According to r2SCAN + SOC, WFeRh2 in P4/mmm has a MCA constant of 1.86 MJ/m³, an anisotropy energy E_ani of 0.64 meV per magnetic atom, a magnetocrystalline anisotropy field μ₀H_A of 11 T, a magnetic hardness parameter √(K/(μ₀M_s²)) of 3.72 and a theoretical (BH)_max of 34 kJ/m³.
At the r2SCAN+rVV10 with HSE06 band edges level, MAX-phase Ti2AlN (0001)/α-BiTaO4 (100) (remark: this method failed a lab check: a barrier's change between two metals on one substrate) shows a φ_Bn of 0.29 eV.
At the HSE06 + SOC level, holes in CuAs3O8 in C2/m, monoclinic (remark: The holes are so heavy that they may hop rather than move in bands, which the calculation assumes) shows a thermoelectric power at 600 K and a carrier density of 1e+18 cm⁻³ of 786 μV K⁻¹, a thermoelectric power at 600 K and a carrier density of 1e+19 cm⁻³ of 611 μV K⁻¹, a thermoelectric power at 600 K and a carrier density of 1e+20 cm⁻³ of 413 μV K⁻¹ and a thermoelectric power at 600 K and a carrier density of 1e+21 cm⁻³ of 210 μV K⁻¹.
At the r2SCAN with HSE06 band edges level, a W-on-Nb substitution (W_Nb) in Nb2O2(Se2O5)(SeO3)2 in Pc, monoclinic (2a position (0, 0.0, 0), optimal growth conditions for forming this defect) shows a formation energy in the +1 charge state with the Fermi level at the valence band maximum of -1.28 eV, a formation energy in the 0 charge state with the Fermi level at the valence band maximum of 1.71 eV and a formation energy in the -1 charge state with the Fermi level at the valence band maximum of 4.24 eV.
According to r2SCAN, HgZn2NpO6 in P-1, triclinic has a zz component of the Hg electric-field-gradient tensor in its principal axis system of -65.3 ×10²¹ V/m², a mercury electric field gradient (EFG) asymmetry parameter of 0.12, a magnitude of the Hg quadrupole coupling constant of 611 MHz and a highest-frequency Hg NQR line of 306 MHz.
At the HSE06 level, Cs2NaNiCl6 in P-3m1 shows a computed band gap of 0.2 eV.
At the r2SCAN level, Ti4IrPd in P4/mmm, tetragonal shows a zz component of the Ir electric-field-gradient tensor in its principal axis system of -12.4 ×10²¹ V/m², an iridium electric field gradient (EFG) asymmetry parameter of 0.00, a magnitude of the Ir quadrupole coupling constant of 244 MHz and a highest-frequency Ir NQR line of 122 MHz.
According to r2SCAN + SOC, ZnSe in R3m, rhombohedral has an intrinsic a-axis thermopower at 900 K of -717 μV K⁻¹ and a Seebeck tensor component S_cc at 900 K without doping of -821 μV K⁻¹.